We ran DFT-LDA on Co4PtNi intermetallic (space group P6/mmm) (under 9 GPa) and found that its calculated band gap is 0.00 eV.
We ran DD-RSH-CAM on 3R-tungsten disulfide (space group R3m) (-2.4% strain applied along the [1-100] axis) and found that its calculated band gap is 1.78 eV. Experiment gives unstrained WS2 (3R, R3m) an optical gap of 2.07 eV.
We ran HSE on Cd3Se2Te (space group Pmm2) and found that its calculated band gap is 1.35 eV.
We ran HSE on RbCa2TaO5 (space group Immm) and found that its calculated band gap is 4.80 eV.
When the cadmium tin iodide CdSn2I6 (space group C2/m) (-0.5% strain applied along the [100] axis) is calculated with DFT-LDA, the calculated band gap is 1.51 eV.
We ran HSE on TaVCu6Zn4 (space group I4/mmm) (+1.2% shear strain between [110] and [001]) and found that its calculated band gap is 0.00 eV.
We ran HSE12s on wolframite-type indium tantalate (+0.5% (001) biaxial strain) and found that its calculated band gap is 5.70 eV.
When PbF3 (space group Fm-3m) is calculated with HISS, the calculated band gap is 4.03 eV.
We ran DD-RSH-CAM on Ca3SbBr3 (space group Pm-3m) and found that its calculated band gap is 3.20 eV.
When VGeP (space group I4mm) is calculated with GW (G0W0@PBEsol), the calculated band gap is 0.00 eV.
When the molybdenum niobium nitride MoNb2N3 (space group P6_3/mmc) is calculated with HISS, the calculated band gap is 0.00 eV.
When Al2RuPd intermetallic (space group Fm-3m) (fixed Hf2RuPd cell) is calculated with HSE, the calculated band gap is 0.00 eV.